DFT results

Crystal, Case, Method, Remark, "Coverage-induced shift of the transition-state energy from its clean-surface value, both relative to the gas phase [eV]"
reaction chd* → cyclo[CH2CHCHCHCHCH]* + H* on Ir(111) precovered with 1.9 (MeCp) per nm², "1.61 nm² cell, chd: 1,3-cyclohexadiene", RPBE//rev-vdW-DF2, the clean surface's cell may differ in width, 0.95